{"formula": "Fe6B2Ge", "sg": "No. 71", "case": "Ga_{B} center (next to 1 B and 8 Fe), 1 in 8", "xc": "DFT (r2SCAN)", "density of states N(E) averaged over approximately EF ± 0.4 eV [states/eV per atom]": 0.603, "spin polarization near the Fermi level [%]": -37.92, "total magnetic moment per cell [Bohr magnetons]": 53.45, "largest local magnetic moment (spin contribution) [Bohr magnetons]": 2.608}